{"formula": "H interstitial in 1:1:1 (In:Ga:Mg) amorphous In-Ga-Mg oxide", "case": "E_F at the CBM, referenced to ½H2", "xc": "HSE06 hybrid DFT", "remark": "a learned potential made the glass; not checked against measurements", "SD over samples of the formation energy at the ground-state site, q = +1 [eV]": 0.24, "std. dev. over samples of E_form at the lowest-energy site (charge -1, hydride sites only at charge -1) [eV]": 0.08}
{"formula": "an O vacancy in amorphous InGaZnO4 of low density (5.24 g/cm³)", "case": "Fermi level at the conduction band minimum, against ½O2", "xc": "r2SCAN meta-GGA", "remark": "a learned potential made the glass; not checked against measurements", "SD over samples of the formation energy at the ground-state site, q = +2 [eV]": 0.20}
{"formula": "V_O in a-In-Zn-O (In:Zn = 1:2)", "case": "E_F at the CBM, referenced to ½O2", "xc": "r2SCAN meta-GGA", "remark": "a learned potential made the glass; not checked against measurements", "SD over samples of the formation energy at the ground-state site, q = +2 [eV]": 0.21}